α-quartz SiO2 (P3221), N on O's site next to interstitial H, charge 0, C1 symmetry
functional: PBEsol at r2SCAN's lattice
bond length H-N (at the defect): 1.028 Å
distance H···O (to the nearest acceptor that the defect's H faces): 2.345 Å

bare Ru(0001), reaction Ru(tmm)(CO)3 → C7H5O3Ru* + H* (by C-H scission; Ru(tmm)(CO)3 = tricarbonyl(trimethylenemethane)ruthenium), 1.01 nm² cell
functional: r2SCAN+rVV10
Bader charge of the reacting C atom at the transition state: -0.31 e
Bader charge of the reacting H atom at the transition state: -0.05 e

initially bare Ir(100), after adsorbing 13.6 H per nm², 1.18 nm² cell
functional: r2SCAN+rVV10
mean Bader charge (added H bonded to 2 Ir): -0.14 e
mean H-Ir bond length (added H bonded to 2 Ir): 1.786 Å

reactant complex of the gas-phase reaction Hf(CH3O)3Cp + Si(OH)2(OSiH3)2 → Hf(OSi(OH)(OSiH3)2)(CH3O)2Cp + CH3OH, singlet; second reactant: a molecular model of a geminal silanol; surface modeled: silica
functional: r2SCAN-D4//ωB97X-D3(BJ)
remark: not checked against measurements
enthalpy at 298 K relative to the separated reactants: -66.9 kJ/mol